Computed values

SCAN+rVV10 predicts that HfO$_4$Zn$_2$ (C2/m) (remark: doubtful: it includes the strain energy of another functional's geometry) has a ΔH$_f$ of -2.58 eV per atom. DFT (r2SCAN) gives CrB-type ScSi (Cmcm) (2.5 GPa) a N(E) within ~0.2 eV of E$_F$ of 0.475 states/eV per atom and a mean Fermi velocity ⟨v$_F$⟩ of 4.678 10⁵ m/s. PET-OMat-S (machine-learned potential) predicts that L12 GeMn$_3$ (remark: without LO-TO splitting) has an ω$_{max}$(Γ) of 306 cm^-1. hybrid DFT (HSE06) predicts that AcCs$_2$LaSe$_4$ (P2/m) has a theoretical bandgap energy of 3.06 eV. HSE03 predicts that Hf$_3$Sn$_4$V$_4$Zr (Amm2) has a theoretical bandgap energy of 0.00 eV. r2SCAN+SOC predicts that Al$_4$Pt$_2$Ru (R$\bar{3}$m) (ε_[0001] = +2%, uniaxial) has a N(E) within ~0.2 eV of E$_F$ of 0.251 states/eV per atom. DFT (PBEsol) gives Hf$_3$Se$_8$Zr (P2/m) (remark: without LO-TO splitting) an ω$_{max}$(Γ) of 257 cm^-1. HISS predicts that F$_6$RbTa (Fm$\bar{3}$m) (+2% [001] uniaxial strain, lateral dimensions fixed) has a theoretical E$_g$^dir of 9.871 eV. DFT (r2SCAN) predicts that scheelite-type BaMoO$_4$ (+1.5% equibiaxial strain in (001)) has an E(ε) − E(0) of 2.397 meV per atom and a mean in-plane stress σ$_∥$ (positive = tensile) of 1.495 GPa. DFT (PBEsol) predicts that AgAl$_2$CuTe$_4$ (I$\bar{4}$) (+1% equibiaxial strain in (100)) has a cell volume per atom of 28.5 Å^3/atom. r2SCAN+D3(BJ) gives HfSeTe (C2/m) a mixing energy relative to HfSe$_2$ and HfTe$_2$ in the P$\bar{3}$m1 structure of 4.186 meV per atom. HISS gives CuInO$_2$ (R$\bar{3}$m) (in the unit cell of CuTlO$_2$) a theoretical E$_g$^dir of 3.230 eV. rVV10 predicts that 4Ha-Se$_2$Ta (-1% equibiaxial strain in (0001)) has a lowest Γ-point phonon frequency excluding acoustic modes (imaginary reported as negative) of 14.05 cm^-1. r2SCAN+SOC gives Ag$_2$LaSi$_2$ (I4/mmm) a ΔH$_f$ of -0.49 eV per atom. DFT (r2SCAN) predicts that MgPbV (P4/nmm) (4 GPa) has a cell volume per atom of 19.2 Å^3/atom. DFT (r2SCAN) gives SSe$_3$Sn$_2$Zn$_2$ (R3m) a cell volume per atom of 28.7 Å^3/atom.